Computed values

Compound	Space group	Case	Method	Mean outward relaxation of the nearest neighbours around the defect [Å]	Maximum change in position of a host atom [Å]
LaFeSi	P4/nmm	neutral Fe vacancy, 24-atom cell	r2SCAN	-0.044	0.095
IrCoCu2Al4	Cmm2	neutral Al vacancy (site 3 of 3), 32-atom cell	PBEsol	-0.030	0.098
ordered Sn0.75Ge0.25O2	Cmmm, no. 65	neutral O vacancy (VO) (site 1 of 3), 24-atom supercell	PBE	-0.004	0.393
MoVS2Se2	P3m1, no. 156	neutral Mo vacancy (Vac_Mo), 24-atom supercell	PBE+D3(BJ)	-0.030	0.099
Ti2LaKO6	Amm2, no. 38	neutral O vacancy (VO) (site 2 of 3), 40-atom supercell	PBEsol	0.059	0.160
Sc4YN5	C2/m, no. 12	neutral N vacancy (VN) (next to 4 Sc and 2 Y), 30-atom supercell	PBE	0.082	0.119
ZrSi2	Cmcm	neutral Si vacancy (next to 4 Si and 4 Zr), 30-atom cell	r2SCAN	0.013	0.057
ordered Hf0.25Zr0.25Ti0.5O2	I-4, no. 82	neutral Ti vacancy (VTi) (site 2 of 2), 24-atom supercell	PBE	0.184	0.285
ordered Ga0.4Al0.6Sb	Cm, no. 8	neutral Al on the Ga site (AlGa) (site 2 of 2), 30-atom supercell	PBE	0.004	0.004
CsCl-type ruthenium aluminide	-	neutral Ru vacancy (VRu), 32-atom supercell	r2SCAN	0.019	0.021
silver chromium disulfide (AgCrS2)	R3m, no. 160	neutral Ag on the S site (AgS) (6-fold site), 28-atom supercell	PBEsol	0.199	0.475
rock-salt ZrC	Fm-3m	neutral C vacancy, 32-atom cell	PBE	0.082	0.082
ordered InP0.25As0.75	Amm2, no. 38	neutral As on the In site (AsIn) (next to 2 As and 2 P), 32-atom supercell	PBEsol	-0.018	0.038
BiAgAsI	R3m, no. 160	neutral I on the Bi site (IBi), 28-atom supercell	PBE	0.313	0.865
SnHfS2Se2	P2/m, no. 10	neutral S vacancy (VS), 24-atom simulation cell, +0.5% equibiaxial strain parallel to (100)	PBE+D3(BJ)	0.361	0.418
Ge3N4	P31c	neutral N vacancy (site 3 of 4), 28-atom cell	r2SCAN	-0.091	0.221
Ga9In2YN12	P1, no. 1	neutral N vacancy (VN) (site 12 of 12), 24-atom supercell	PBE	-0.053	0.217
monoclinic sodium hydroxide	-	neutral H vacancy (VH), 24-atom supercell	PBEsol	-0.199	0.430
InAlN2	Cm	neutral N vacancy (site 1 of 6), 36-atom cell	PBEsol	0.033	0.625
Ge2SiN4	Pm, no. 6	neutral N vacancy (VN) (site 6 of 8), 28-atom supercell	PBEsol	-0.100	0.115
TaNb2TiC4	P2/m, no. 10	neutral Ta vacancy (VTa), 32-atom supercell	r2SCAN	0.060	0.094
ReIrLi2O6	R3, no. 146	neutral Ir on the Li site (IrLi) (site 1 of 2), 40-atom supercell	PBEsol	-0.044	0.134
luzonite-type In0.25Ga0.75As	-	neutral In vacancy (VIn), 32-atom supercell	r2SCAN	-0.246	0.246
Cu3Li	I4/mmm, no. 139	neutral Li on the Cu site (LiCu) (site 1 of 2), 32-atom supercell	r2SCAN	0.033	0.041
ferroelectric sodium nitrite	-	neutral O vacancy (VO), 32-atom supercell	r2SCAN	-0.574	0.575
SiC3	R3m, no. 160	neutral C vacancy (VC) (next to 4 C), 28-atom supercell under -0.75% (0001) biaxial strain ({111} of the parent cubic lattice)	PBEsol	0.227	0.347
Al2InN3	Cm, no. 8	neutral In vacancy (VIn) (site 2 of 2), 36-atom supercell	PBE	0.107	0.178
Pt5CdAs	P4/mmm	neutral Cd-on-As antisite, 28-atom cell	PBE	0.112	0.117
WNbSe2Te2	P3m1, no. 156	neutral W on the Te site (WTe) (next to 3 W), 24-atom supercell	rev-vdW-DF2	-0.210	0.216
ordered W0.75Mo0.25Te2	Pmm2, no. 25	neutral Mo on the W site (MoW) (site 2 of 3), 24-atom supercell	rev-vdW-DF2	-0.004	0.006
ScNaRbCsF6	F-43m, no. 216	neutral Na vacancy (VNa), 40-atom supercell	PBEsol	0.038	0.167
Sn2SiGe3	P3m1	neutral Ge vacancy (next to 1 Ge and 3 Si), 24-atom cell	PBEsol	-0.589	2.139